VTaSnS6 (No. 162) by SevenNet-l3i5 (machine-learned potential) (remark: not the ground state; doubtful: it includes the strain energy of another functional's geometry) → energy relative to the ordered P312 structure 23.80 meV per atom
Co3AlRu3 (No. 160), -2.4% uniaxial strain along [0001] by r2SCAN (remark: not the ground state) → DOS near EF (about ±0.2 eV) 0.825 states/eV per atom, electron spin polarization in an energy window around EF -25.26 %, max. atomic spin moment ms 2.082 Bohr magnetons